formula; space group; case; theory; remark; result; observed
Y8CTe3S3; R-3m; substitutional phosphorus impurity at the sulfur site, 1/6 substitution; HSE12s; -; D(E) averaged from about 0.4 eV below to about 0.4 eV above E_F 0.408 states/eV per atom; -
rhombohedral Bi2Se3; R-3m; -; HISS; -; "calculated widest band gap in the vicinity of the Fermi level 0.863 eV; calculated ε(lowest unoccupied) − ε(highest occupied) 0.863 eV"; band gap = 0.28 eV (tetradymite type)
In2Sb4Se4Te5; -; 2D sheet; HSE06; doubtful; valence band maximum below the vacuum level 5.45 eV; -
Cu2Au5Mn; Pbam; neutral vacant gold site (site 2 of 3), 32-atom cell, chemical potentials of the pure elements; MACE-MPA-0 (machine-learned potential); -; energy of formation 0.70 eV; -